First-principles data

Within rev-vdW-DF2, an ordered monolayer of the carboxylic acid C12H24O3 (R-COOH → RCOO* + ½ H2, R = 11-hydroxyundecyl) on clean (110) facet of RuAl (coverage 3.19 molecules nm⁻², 2 per surface cell) (remark: this kind of calculation missed its lab check; r2SCAN+rVV10's magnetism here may be an artefact) is found to have a monolayer thickness (from the uncoated surface's top atom to the molecules', not counting H) of 10.8 Å.